Formula & Space group & Theory & Electron effective mass [m_0] \\
\hline
In3Ga2P3Sb2 & Cm & r2SCAN+D4 & 0.05 \\
Rb2Cd2OSe2 & C2/m & r²SCAN & 0.23 \\
TaO$_{2}$I & Cmcm & TASK & 0.51 \\
AuAsO$_{4}$ & C2/c & PBEsol+D3(BJ) & 1.95 \\